Calculations on GaSb-I(110) surface (4.3 Å thick film) with PBE0@PBE yield an ionization potential (IP) of 5.46 eV. Experimentally, the (110) surface of GaSb (F-43m) has an ionisation energy of 4.76 eV (single crystal, (110) face, photoelectric threshold).